Relaxed structures from a DFT study of interstitial O near the interface of orthorhombic Hf0.5Zr0.5O2(100) on amorphous Al2O3

They can include metastable forms and reference structures, such as a clean host or a free molecule. Learned potentials proposed many of the starting structures, and made any amorphous part.

A periodic cell (Al54Hf25O182Zr25, charge +2), relaxed in r2SCAN:
286
Lattice="11.3069 0 0 0.0483 11.343 0 0 0 24.4208" pbc="T T T"
O 7.121 3.964 0.018
O 6.218 1.592 0.08
O 8.621 6.144 0.147
O 3.628 8.19 0.104
O 7.486 8.743 0.128
O 4.504 10.778 0.088
O 1.394 3.421 0.156
O 4.704 4.491 0.223
O 10.084 10.095 0.369
O 9.021 2.191 0.496
O 11.136 6.466 0.505
O 1.836 10.993 0.509
Zr 6.45 11.081 0.915
Zr 4.151 6.393 1.04
Zr 1.933 1.659 1.118
Zr 8.878 4.265 1.123
Zr 11.115 8.338 1.213
Hf 5.558 3.039 1.44
Hf 1.085 5.082 1.393
Hf 9.895 0.629 1.524
Hf 7.551 7.232 1.49
Hf 3.269 9.739 1.451
O 3.808 1.822 1.8
O 8.189 10.965 1.969
O 10.666 4.056 2.062
O 1.566 8.606 2.055
O 5.931 6.206 2.242
O 9.455 7.932 2.406
O 0.433 1.143 2.476
O 7.329 3.416 2.533
O 2.807 5.646 2.509
O 5.112 10.212 2.465
O 6.087 1.219 2.696
O 3.883 8.004 2.74
O 1.659 3.398 2.764
O 8.384 5.682 2.784
O 10.607 10.268 2.841
O 0.389 6.421 3.092
O 7.121 8.553 3.112
O 2.669 10.948 3.115
O 9.422 1.769 3.207
O 4.899 3.952 3.205
Zr 4.376 0.643 3.701
Zr 11.171 2.9 3.748
Zr 8.829 9.67 3.686
Zr 6.615 5.133 3.842
Zr 2.131 7.435 3.773
Hf 7.585 1.846 4.041
Hf 9.895 6.393 4.046
Hf 3.093 4.094 4.083
Hf 5.352 8.661 4.079
Hf 0.829 10.9 4.068
O 3.213 2.034 4.626
O 10.04 4.362 4.65
O 0.978 8.874 4.646
O 7.745 11.125 4.629
O 5.508 6.627 4.745
O 0.186 1.279 5.115
O 2.447 5.827 5.105
O 9.241 8.109 5.088
O 4.722 10.396 5.123
O 6.972 3.526 5.152
O 5.826 1.312 5.375
O 1.327 3.558 5.377
O 8.099 5.845 5.386
O 3.59 8.127 5.397
O 10.389 10.378 5.418
O 8.887 2.028 5.813
O 4.396 4.309 5.847
O 11.152 6.585 5.8
O 6.659 8.867 5.814
O 2.132 11.086 5.828
Zr 1.975 1.792 6.368
Zr 8.798 4.086 6.364
Zr 4.266 6.37 6.402
Zr 11.039 8.641 6.382
Zr 6.556 10.914 6.372
Hf 10.028 0.62 6.695
Hf 5.53 2.879 6.714
Hf 0.978 5.154 6.675
Hf 7.793 7.437 6.709
Hf 3.294 9.712 6.721
O 3.805 1.787 7.321
O 10.603 4.001 7.319
O 1.596 8.573 7.28
O 8.357 10.862 7.327
O 6.092 6.316 7.401
O 0.495 1.095 7.732
O 7.282 3.434 7.707
O 2.753 5.636 7.661
O 9.55 7.953 7.758
O 5.088 10.221 7.812
O 6.17 1.177 8.044
O 1.6 3.369 7.987
O 8.535 5.648 7.967
O 10.698 10.193 8.022
O 3.993 7.923 8.053
O 0.444 6.287 8.447
O 9.449 1.778 8.472
O 7.204 8.563 8.452
O 2.735 10.788 8.499
O 4.955 4.03 8.58
Zr 11.143 2.852 9.048
Zr 6.777 5.094 8.979
Zr 2.165 7.41 8.979
Zr 4.414 0.618 9.051
Zr 8.893 9.726 9.067
Hf 3.076 3.956 9.223
Hf 9.962 6.381 9.335
Hf 0.867 10.83 9.284
Hf 7.675 1.801 9.388
Hf 5.425 8.729 9.381
O 3.129 1.916 9.878
O 0.981 8.812 9.917
O 7.726 11.175 9.981
O 10.217 4.382 10.106
O 2.617 5.729 10.139
O 7.237 3.557 10.235
O 5.669 6.673 10.176
O 0.226 1.182 10.309
O 9.385 8.114 10.39
O 8.166 5.883 10.495
O 4.782 10.361 10.519
O 10.331 10.432 10.637
O 1.346 3.493 10.697
O 3.579 8.049 10.662
O 5.738 1.397 10.789
O 6.886 8.953 10.985
O 8.945 1.973 11.184
O 11.147 6.61 11.198
O 2.143 10.903 11.199
O 3.897 3.869 11.324
Zr 1.904 1.548 11.538
O 5.2 4.522 11.547
O 5.96 6.767 11.623
Zr 11.126 8.761 11.65
Zr 8.605 4.123 11.666
Zr 3.898 6.193 11.672
Zr 6.566 10.87 11.719
Hf 0.627 4.944 11.904
Hf 8.017 7.449 11.859
Hf 3.398 9.527 12.104
Hf 10.042 0.597 12.2
Hf 5.285 2.587 12.447
O 2.183 5.922 12.69
O 8.454 10.68 12.741
O 10.356 4.075 12.786
O 1.569 8.514 12.793
O 0.401 1.647 12.929
O 3.357 1.802 12.92
O 7.16 3.251 12.977
O 8.21 5.722 13.029
O 9.674 8.085 13.125
O 11.172 10.332 13.106
O 5.207 9.7 13.163
O 6.04 0.832 13.294
O 3.896 7.548 13.34
O 7.317 8.213 13.694
O 1.324 3.867 13.908
Al 5.578 7.946 13.949
O 2.893 10.408 13.919
O 9.475 1.865 14.002
Al 10.973 2.912 14.038
Al 2.051 7.127 14.057
Al 8.627 9.476 14.082
Al 2.809 2.856 14.245
O 4.353 3.739 14.175
Al 1.216 9.919 14.223
Al 7.987 2.687 14.403
O 0.274 6.372 14.508
O 5.866 6.118 14.559
Al 7.643 5.743 14.703
Al 10.16 7.367 14.761
Al 6.375 0.312 14.93
Al 4.438 5.197 15.145
Al 4.138 9.999 15.12
O 2.731 5.823 15.286
O 1.615 8.423 15.287
O 7.691 10.461 15.279
O 8.094 4.151 15.402
Al 0.939 4.949 15.425
O 10.008 9.064 15.386
O 7.007 1.801 15.511
O 5.194 8.55 15.543
O 2.178 2.174 15.633
O 10.791 3.848 15.643
O 0.755 10.982 15.64
O 8.845 6.644 15.688
O 4.956 0.025 15.86
Al 1.571 0.916 16.575
O 3.169 9.985 16.604
Al 10.968 9.991 16.587
Al 9.344 3.963 16.699
O 4.43 4.925 16.898
Al 2.174 8.646 16.977
Al 8.157 10.282 16.985
Al 6.053 8.153 17.064
Al 7.29 1.989 17.217
O 1.176 5.255 17.219
O 9.029 2.319 17.345
O 6.601 6.446 17.352
O 7.799 8.615 17.356
O 9.75 10.893 17.423
Al 2.923 5.677 17.494
Al 4.281 11.051 17.563
O 7.225 0.285 17.736
Al 8.518 6.889 17.663
O 0.377 1.343 17.809
O 3.107 7.401 17.753
O 0.676 9.191 17.802
O 2.749 0.706 17.894
O 6.377 3.215 17.901
Al 5.903 4.862 17.893
O 5.31 9.467 17.945
O 8.94 5.096 17.978
O 10.305 7.169 18.227
Al 10.017 1.15 18.324
Al 0.205 5.885 18.578
O 5.023 0.313 19.059
Al 1.587 1.128 19.212
O 3.111 5.375 19.297
Al 11.319 8.359 19.297
Al 6.863 0.139 19.461
O 1.209 7.037 19.454
Al 4.99 9.269 19.64
O 1.652 2.893 19.736
O 5.825 4.968 19.654
O 7.952 6.83 19.697
O 10.188 2.186 19.814
O 10.829 4.789 19.765
Al 3.051 7.277 19.763
O 4.988 7.519 19.844
O 3.205 9.239 19.842
O 8.823 0.239 19.894
Al 9.017 5.171 19.947
O 0.502 11.203 20
O 9.795 8.929 20.122
Al 3.042 3.908 20.237
O 4.431 2.853 20.316
O 8.083 3.746 20.307
Al 6.282 6.478 20.337
O 6.821 1.651 20.363
Al 0.074 3.269 20.426
Al 6.246 3.399 20.446
O 6.444 10.04 20.357
O 2.71 0.586 20.547
Al 4.385 1.108 20.478
Al 8.594 2.04 20.635
Al 10.231 10.609 20.657
Al 2.027 10.264 20.756
O 0.799 8.953 20.963
Al 8.883 7.721 21.133
O 9.293 6.02 21.557
O 3.025 7.196 21.786
O 2.519 4.317 21.93
O 4.987 0.315 21.969
O 0.219 2.794 22.125
O 6.389 6.276 22.071
O 7.731 8.72 22.051
Al 6.312 10.323 22.106
O 6.194 3.535 22.262
O 8.727 2.084 22.402
O 0.458 6.359 22.425
Al 0.266 8.117 22.4
O 2.766 10.115 22.421
O 10.259 10.591 22.404
O 5.28 8.914 22.533
Al 2.122 5.92 22.63
Al 3.578 8.571 22.796
Al 1.798 3 22.909
O 9.864 8.006 22.899
Al 3.631 0.148 23.121
Al 6.57 7.801 23.109
Al 7.253 2.504 23.347
Al 10.049 6.021 23.277
O 2.747 1.627 23.394
Al 10.188 2.483 23.412
Al 6.047 4.992 23.39
Al 8.848 9.603 23.398
O 7.441 10.9 23.363
O 10.034 4.245 23.759
O 0.819 8.951 23.815
Al 0.253 10.692 23.8
O 11.165 1.105 24.208
O 5.935 6.694 24.337
O 2.424 5.854 24.358

A periodic cell (Al54Hf25O182Zr25, charge +2), relaxed in r2SCAN:
286
Lattice="11.3069 0 0 0.0483 11.343 0 0 0 24.4208" pbc="T T T"
O 6.205 1.6 0.062
O 8.615 6.142 0.14
O 3.625 8.191 0.093
O 7.498 8.725 0.113
O 4.502 10.777 0.082
O 1.396 3.422 0.158
O 4.697 4.485 0.204
O 10.078 10.098 0.367
O 9.032 2.198 0.513
O 11.131 6.474 0.502
O 1.829 10.997 0.508
Zr 6.437 11.095 0.917
Zr 4.142 6.39 1.029
Zr 1.916 1.658 1.121
Zr 8.864 4.264 1.121
Zr 11.1 8.344 1.22
Hf 5.544 3.043 1.431
Hf 1.07 5.083 1.393
Hf 3.26 9.737 1.444
Hf 9.882 0.627 1.53
Hf 7.548 7.229 1.488
O 3.794 1.822 1.795
O 8.177 10.955 1.966
O 10.648 4.063 2.067
O 1.557 8.6 2.053
O 5.931 6.18 2.211
O 9.439 7.928 2.406
O 0.416 1.141 2.483
O 7.31 3.414 2.534
O 2.791 5.645 2.507
O 5.097 10.212 2.459
O 6.073 1.217 2.684
O 3.874 7.999 2.719
O 1.632 3.397 2.769
O 8.369 5.678 2.786
O 10.596 10.257 2.835
O 0.372 6.414 3.099
O 7.102 8.539 3.117
O 2.65 10.94 3.114
O 9.398 1.755 3.22
O 4.878 3.943 3.2
Zr 4.356 0.642 3.696
Zr 8.815 9.666 3.688
Zr 11.142 2.902 3.761
Zr 6.593 5.128 3.838
Zr 2.117 7.431 3.764
Hf 7.558 1.841 4.05
Hf 3.071 4.084 4.083
Hf 9.878 6.373 4.058
Hf 5.329 8.653 4.069
Hf 0.807 10.907 4.07
O 3.179 2.022 4.618
O 0.949 8.868 4.641
O 7.708 11.108 4.625
O 9.994 4.345 4.658
O 5.443 6.609 4.693
O 0.152 1.283 5.123
O 2.415 5.818 5.116
O 9.216 8.098 5.092
O 4.69 10.387 5.112
O 6.939 3.53 5.17
O 5.803 1.302 5.368
O 1.306 3.554 5.394
O 8.082 5.844 5.394
O 3.552 8.122 5.366
O 10.349 10.38 5.402
O 8.838 2.022 5.825
O 4.347 4.281 5.84
O 11.123 6.566 5.818
O 6.615 8.84 5.839
O 2.081 11.083 5.832
Zr 1.962 1.794 6.385
Zr 8.739 4.081 6.397
Zr 4.223 6.348 6.375
Zr 11.009 8.634 6.364
Zr 6.507 10.898 6.37
Hf 9.994 0.625 6.689
Hf 5.495 2.866 6.73
Hf 0.961 5.137 6.701
Hf 7.764 7.417 6.719
Hf 3.248 9.698 6.699
O 3.797 1.69 7.298
O 10.579 3.968 7.295
O 6.073 6.289 7.281
O 1.538 8.564 7.281
O 8.322 10.822 7.316
O 0.462 1.113 7.731
O 2.723 5.649 7.711
O 7.256 3.394 7.755
O 9.52 7.959 7.787
O 5.038 10.175 7.787
O 1.624 3.382 8.043
O 8.45 5.668 8.01
O 3.887 7.928 7.972
O 10.684 10.202 7.987
O 6.148 1.124 8.061
O 9.396 1.732 8.497
O 4.904 3.969 8.5
O 0.368 6.26 8.474
O 2.703 10.784 8.504
O 7.168 8.518 8.57
Zr 4.39 0.569 9.05
Zr 11.111 2.868 9.03
Zr 6.623 5.148 9.016
Zr 2.1 7.373 8.987
Zr 8.899 9.734 9.03
Hf 3.098 4.013 9.347
Hf 5.303 8.55 9.296
Hf 0.833 10.835 9.263
Hf 7.602 1.817 9.413
Hf 9.877 6.391 9.353
O 3.2 1.972 9.92
O 5.33 6.491 9.851
O 0.917 8.805 9.893
O 10.063 4.358 10.001
O 7.659 11.057 10.028
O 0.189 1.195 10.295
O 7.07 3.574 10.315
O 2.475 5.739 10.257
O 9.293 8.16 10.459
O 4.83 10.29 10.518
O 8.077 5.895 10.603
O 3.503 8.095 10.633
O 10.326 10.454 10.615
O 1.303 3.498 10.71
O 5.734 1.372 10.796
O 8.871 1.97 11.173
O 11.072 6.609 11.215
O 6.584 8.536 11.214
O 2.114 10.909 11.17
O 4.341 4.214 11.294
Zr 1.873 1.572 11.49
Zr 8.631 4.101 11.643
Zr 4.076 6.286 11.628
Zr 11.12 8.791 11.635
Zr 6.51 10.96 11.775
Hf 0.783 5.046 11.91
Hf 8.172 7.368 12.054
O 6.01 7.479 12.075
Hf 3.387 9.568 12.092
Hf 10.034 0.612 12.175
Hf 5.29 2.761 12.356
O 10.441 4.1 12.68
O 2.336 5.986 12.699
O 8.444 10.645 12.706
O 3.389 1.877 12.772
O 1.544 8.569 12.786
O 0.404 1.634 12.924
O 7.139 3.347 12.981
O 8.302 5.692 13.142
O 11.127 10.366 13.123
O 9.785 8.084 13.182
O 5.255 9.864 13.198
O 6.123 0.939 13.278
O 5.305 5.472 13.334
O 3.877 7.768 13.368
Al 5.659 8.153 13.833
O 9.453 1.945 13.933
O 1.389 3.875 13.857
O 7.469 8.259 13.881
O 2.886 10.466 13.907
Al 10.995 2.954 13.972
Al 2.143 7.182 14.04
Al 8.721 9.549 14.133
Al 2.808 2.744 14.214
Al 1.209 9.947 14.217
Al 7.963 2.735 14.393
O 4.408 3.44 14.356
O 5.908 6.157 14.548
O 0.36 6.369 14.456
Al 7.803 5.783 14.824
Al 10.303 7.41 14.808
Al 6.4 0.371 14.918
Al 4.4 5.049 15.036
Al 4.158 10.032 15.091
O 2.778 5.806 15.261
O 1.616 8.437 15.287
O 7.765 10.563 15.289
Al 0.999 4.947 15.384
O 10.063 9.096 15.424
O 7.028 1.848 15.531
O 8.117 4.164 15.453
O 5.263 8.594 15.49
O 2.069 2.138 15.575
O 10.823 3.872 15.592
O 0.764 10.977 15.655
O 4.978 0.056 15.84
O 9.027 6.644 15.754
Al 1.566 0.906 16.587
O 3.205 9.993 16.584
Al 11.005 10.005 16.637
Al 9.415 3.961 16.706
O 4.493 4.931 16.826
Al 6.11 8.182 17.005
Al 2.209 8.657 16.97
Al 8.188 10.313 16.994
Al 7.334 2.009 17.229
O 1.221 5.261 17.189
O 6.682 6.435 17.174
O 7.848 8.63 17.338
O 9.077 2.326 17.353
Al 2.983 5.681 17.438
O 9.779 10.897 17.465
Al 4.312 11.068 17.54
O 7.256 0.308 17.747
Al 8.601 6.91 17.675
O 3.149 7.404 17.721
O 0.395 1.337 17.834
Al 5.956 4.87 17.831
O 0.728 9.2 17.827
O 2.775 0.721 17.878
O 6.414 3.216 17.942
O 5.354 9.475 17.911
O 8.99 5.1 17.981
O 10.368 7.173 18.244
Al 10.038 1.153 18.356
Al 0.272 5.882 18.573
O 5.043 0.303 19.054
Al 1.619 1.13 19.217
O 3.156 5.369 19.252
Al 0.064 8.356 19.319
Al 6.89 0.148 19.466
O 1.268 7.036 19.453
O 5.871 5.006 19.592
Al 5.02 9.288 19.608
O 1.675 2.893 19.736
O 7.981 6.847 19.654
Al 3.098 7.274 19.74
O 10.208 2.195 19.835
O 10.876 4.792 19.758
O 5.028 7.533 19.808
O 3.235 9.242 19.823
O 8.846 0.251 19.905
Al 9.058 5.172 19.932
O 0.53 11.205 20.014
O 9.831 8.934 20.119
Al 3.064 3.917 20.217
O 4.456 2.865 20.278
O 8.109 3.756 20.295
Al 6.318 6.497 20.32
O 6.469 10.046 20.349
O 6.837 1.661 20.361
Al 0.103 3.274 20.437
Al 6.269 3.42 20.385
O 2.745 0.586 20.538
Al 4.418 1.12 20.471
Al 8.609 2.053 20.648
Al 10.254 10.613 20.661
Al 2.058 10.262 20.753
O 0.832 8.947 20.97
Al 8.909 7.733 21.126
O 9.313 6.029 21.536
O 3.063 7.188 21.773
O 2.532 4.322 21.913
O 5.008 0.324 21.965
O 6.421 6.283 22.049
O 7.748 8.726 22.037
O 0.23 2.802 22.135
Al 6.327 10.323 22.101
O 6.192 3.558 22.22
O 8.723 2.095 22.413
O 0.472 6.366 22.42
Al 0.279 8.123 22.409
O 2.79 10.114 22.414
O 10.271 10.591 22.405
O 5.3 8.915 22.525
Al 2.138 5.925 22.619
Al 3.601 8.568 22.787
Al 1.814 3.01 22.911
O 9.873 8.005 22.893
Al 3.645 0.156 23.111
Al 6.588 7.8 23.099
Al 7.222 2.516 23.315
Al 10.055 6.026 23.277
O 2.753 1.629 23.388
Al 10.19 2.491 23.423
Al 6.045 4.999 23.372
Al 8.851 9.603 23.398
O 7.446 10.898 23.367
O 10.037 4.252 23.76
O 0.82 8.958 23.823
Al 0.253 10.697 23.806
O 11.163 1.108 24.213
O 5.917 6.691 24.308
O 7.115 3.962 24.418
O 2.418 5.851 24.351

A periodic cell (Al54Hf25O182Zr25, charge +2), relaxed in r2SCAN:
286
Lattice="11.3069 0 0 0.0483 11.343 0 0 0 24.4208" pbc="T T T"
O 7.113 3.988 0.003
O 6.195 1.615 0.068
O 3.62 8.181 0.106
O 7.544 8.693 0.105
O 4.493 10.781 0.09
O 1.386 3.414 0.153
O 4.686 4.503 0.198
O 8.666 6.135 0.171
O 10.083 10.088 0.372
O 8.992 2.18 0.497
O 11.132 6.466 0.468
O 1.818 10.985 0.507
Zr 6.426 11.12 0.943
Zr 1.913 1.651 1.125
Zr 4.147 6.407 1.06
Zr 8.862 4.231 1.151
Zr 11.099 8.373 1.258
Hf 5.527 3.045 1.45
Hf 1.08 5.059 1.423
Hf 9.88 0.623 1.537
Hf 7.549 7.234 1.514
Hf 3.266 9.743 1.457
O 3.79 1.834 1.786
O 8.175 10.952 1.96
O 10.653 4.056 2.061
O 1.561 8.612 2.055
O 5.919 6.192 2.225
O 9.442 7.919 2.408
O 0.416 1.137 2.483
O 7.304 3.414 2.529
O 2.798 5.645 2.513
O 5.103 10.218 2.466
O 6.065 1.226 2.685
O 3.873 8.006 2.723
O 1.633 3.403 2.77
O 8.364 5.675 2.78
O 10.596 10.247 2.831
O 0.368 6.427 3.063
O 7.104 8.544 3.105
O 2.655 10.952 3.106
O 9.397 1.77 3.201
O 4.874 3.953 3.201
Zr 4.359 0.643 3.724
Zr 8.814 9.668 3.712
Zr 11.148 2.896 3.78
Zr 2.12 7.436 3.784
Zr 6.593 5.129 3.861
Hf 7.564 1.842 4.066
Hf 3.074 4.09 4.109
Hf 9.88 6.374 4.065
Hf 5.334 8.664 4.088
Hf 0.816 10.9 4.081
O 3.184 2.029 4.613
O 10.01 4.35 4.646
O 0.947 8.866 4.63
O 7.714 11.117 4.617
O 5.449 6.618 4.692
O 0.153 1.277 5.115
O 2.41 5.828 5.111
O 9.214 8.099 5.085
O 4.694 10.397 5.119
O 6.938 3.529 5.151
O 5.808 1.308 5.375
O 1.308 3.551 5.389
O 8.091 5.839 5.378
O 3.561 8.133 5.368
O 10.358 10.375 5.404
O 8.852 2.025 5.81
O 4.353 4.299 5.844
O 11.129 6.578 5.789
O 6.625 8.851 5.811
O 2.094 11.081 5.818
Zr 1.954 1.782 6.392
Zr 8.736 4.088 6.412
Zr 4.231 6.374 6.404
Zr 11.012 8.64 6.39
Zr 6.515 10.906 6.398
Hf 9.994 0.618 6.702
Hf 5.495 2.877 6.741
Hf 0.941 5.148 6.698
Hf 7.77 7.421 6.721
Hf 3.267 9.702 6.736
O 3.784 1.738 7.3
O 10.569 3.994 7.298
O 6.084 6.264 7.257
O 1.546 8.578 7.271
O 8.328 10.839 7.313
O 0.465 1.099 7.726
O 7.244 3.417 7.71
O 2.726 5.633 7.685
O 9.534 7.955 7.764
O 5.057 10.202 7.801
O 6.147 1.152 8.049
O 1.575 3.375 8.008
O 8.458 5.675 8.004
O 3.904 7.955 7.993
O 10.672 10.203 8.012
O 0.387 6.288 8.443
O 9.419 1.762 8.465
O 7.18 8.527 8.471
O 2.704 10.801 8.496
O 4.909 3.977 8.562
Zr 6.634 5.166 9.049
Zr 2.12 7.396 8.998
Zr 4.397 0.592 9.066
Zr 11.101 2.861 9.057
Zr 8.887 9.713 9.069
Hf 3.038 4.012 9.253
Hf 0.841 10.835 9.289
Hf 7.642 1.809 9.397
Hf 9.896 6.394 9.359
Hf 5.385 8.603 9.387
O 5.372 6.59 9.816
O 3.164 1.956 9.895
O 0.944 8.819 9.902
O 10.137 4.391 10.031
O 7.705 11.129 9.989
O 7.254 3.576 10.217
O 2.525 5.75 10.208
O 0.218 1.2 10.304
O 9.323 8.13 10.429
O 4.771 10.355 10.531
O 8.081 5.909 10.57
O 10.329 10.448 10.631
O 1.339 3.504 10.703
O 3.53 8.1 10.667
O 5.763 1.4 10.783
O 6.792 8.874 11.036
O 8.942 1.977 11.167
O 11.149 6.624 11.184
O 2.119 10.917 11.193
O 4.025 3.994 11.307
Zr 1.903 1.565 11.528
O 5.349 4.59 11.521
Zr 4.077 6.33 11.644
Zr 8.643 4.139 11.659
Zr 11.099 8.772 11.654
Zr 6.543 10.874 11.732
Hf 0.774 5.038 11.897
Hf 7.968 7.429 11.989
Hf 3.401 9.566 12.121
Hf 10.042 0.613 12.195
O 5.95 6.994 12.308
Hf 5.337 2.638 12.419
O 10.455 4.106 12.696
O 2.336 5.934 12.718
O 8.457 10.681 12.727
O 1.538 8.549 12.792
O 0.418 1.646 12.936
O 3.397 1.861 12.86
O 7.195 3.287 12.978
O 8.305 5.709 13.104
O 9.722 8.086 13.148
O 11.136 10.353 13.136
O 5.233 9.772 13.202
O 6.093 0.883 13.287
O 3.835 7.684 13.409
O 1.381 3.873 13.914
Al 5.653 7.905 13.877
O 7.437 8.268 13.876
O 2.893 10.448 13.921
O 9.483 1.925 13.977
Al 10.997 2.961 13.98
Al 2.115 7.163 14.048
Al 8.711 9.527 14.111
Al 2.868 2.872 14.221
O 4.415 3.751 14.163
Al 1.219 9.927 14.214
Al 7.991 2.716 14.412
O 0.333 6.372 14.476
O 5.927 6.097 14.707
Al 7.696 5.766 14.757
Al 10.217 7.371 14.765
Al 6.427 0.335 14.918
Al 4.214 9.974 15.046
Al 4.483 5.177 15.173
O 2.778 5.821 15.341
O 1.604 8.431 15.293
O 7.809 10.567 15.299
O 8.101 4.161 15.436
Al 0.986 4.961 15.411
O 10.059 9.066 15.425
O 7 1.843 15.532
O 5.267 8.539 15.502
O 2.318 2.165 15.631
O 10.822 3.877 15.607
O 8.949 6.61 15.745
O 0.792 10.993 15.652
O 5.068 11.341 15.845
Al 1.659 0.915 16.54
O 3.238 9.95 16.555
Al 11.031 9.986 16.608
Al 9.388 4.007 16.668
O 4.477 4.893 16.928
Al 6.127 8.165 17.003
Al 2.219 8.641 16.958
Al 8.229 10.311 16.996
Al 7.333 2.002 17.229
O 1.193 5.238 17.225
O 9.08 2.347 17.287
O 7.868 8.635 17.346
O 6.662 6.461 17.376
Al 2.95 5.662 17.467
O 9.829 10.915 17.472
Al 4.338 11.01 17.523
Al 8.576 6.897 17.658
O 7.306 0.305 17.774
O 0.473 1.403 17.772
O 3.108 7.384 17.772
O 0.73 9.176 17.822
O 2.794 0.646 17.884
Al 5.956 4.872 17.901
O 5.357 9.433 17.933
O 6.45 3.217 17.994
O 8.965 5.086 17.998
Al 10.117 1.221 18.205
O 10.347 7.144 18.26
Al 0.246 5.855 18.598
O 5.059 0.287 19.036
Al 1.641 1.1 19.194
O 3.122 5.352 19.29
Al 0.052 8.343 19.304
Al 6.897 0.106 19.487
O 1.231 7.006 19.5
Al 4.998 9.244 19.618
O 5.855 4.978 19.662
O 7.981 6.825 19.714
O 10.17 2.115 19.776
O 1.662 2.856 19.751
O 10.849 4.741 19.767
Al 3.074 7.251 19.756
O 3.219 9.217 19.839
Al 9.043 5.151 19.924
O 4.994 7.502 19.866
O 0.526 11.197 19.989
O 8.748 0.165 20.06
O 9.834 8.914 20.123
Al 3.043 3.89 20.234
O 4.438 2.842 20.299
O 8.116 3.714 20.317
Al 6.309 6.486 20.341
O 6.8 1.64 20.369
Al 0.066 3.204 20.409
Al 6.252 3.384 20.399
O 6.419 10.016 20.373
O 2.752 0.562 20.536
Al 4.43 1.091 20.459
Al 8.585 1.964 20.647
Al 2.053 10.252 20.75
Al 10.243 10.604 20.657
O 0.827 8.943 20.97
Al 8.906 7.72 21.127
O 9.322 5.995 21.552
O 3.043 7.175 21.802
O 2.511 4.3 21.931
O 5 0.314 21.977
O 7.749 8.725 22.037
O 0.198 2.762 22.116
O 6.435 6.279 22.076
Al 6.314 10.319 22.119
O 6.203 3.549 22.232
O 8.716 2.077 22.409
O 0.458 6.352 22.432
Al 0.271 8.121 22.404
O 2.777 10.099 22.423
O 10.299 10.57 22.41
Al 2.13 5.903 22.629
O 5.3 8.906 22.567
Al 3.596 8.558 22.797
Al 1.779 2.982 22.904
O 9.865 7.989 22.875
Al 3.633 0.146 23.111
Al 6.601 7.801 23.115
Al 7.243 2.517 23.344
Al 10.063 5.997 23.283
O 2.726 1.61 23.387
Al 10.175 2.472 23.419
Al 6.04 5.001 23.376
Al 8.855 9.597 23.399
O 7.437 10.883 23.392
O 10.026 4.228 23.765
O 0.807 8.934 23.835
Al 0.259 10.69 23.809
O 11.148 1.103 24.222
O 5.944 6.688 24.335
O 2.401 5.846 24.37
